Computed values

NaLiNi2Ga3 [R3m] by r²SCAN => shear modulus 31.9 GPa, Young's modulus 77.7 GPa
tetragonal LiZnAlSb2 [P-4m2], (112) surface plane by r²SCAN => ionization potential 4.4 eV
cubic LiLa4Tl3 [Im-3m] by r²SCAN => density 7.86 g/cm³, energy above competing phases 36 meV/atom, cohesive energy 3.37 eV/atom, states at Fermi level 0.63 per eV per atom
tetragonal Na2Mg5HfTa4Ru4 [P4mm] by r²SCAN => lowest optical vibration at Γ 30 cm⁻¹, highest vibration at Γ, without the longitudinal shift 290 cm⁻¹